Computed values

InSb (No. 216), (110) antiphase boundary, with lateral offset from the ideal structure, compressive in-plane strain of 2% along both axes by r2SCAN -> expansion normal to the fault 0.032 Å
ZnSe (No. 216), extrinsic SF on (111) by r2SCAN -> expansion normal to the fault 0.024 Å, step in an electron's potential energy across the fault (going towards the cation face) 0.012 eV